Simulation summary

Ag2TeI4 (I4/m) | r2SCAN+rVV10 | cell volume per atom 35 Å³ per atom